orthorhombic Co2O3 [Pbcn]; DFT (r2SCAN); bulk modulus: 287 GPa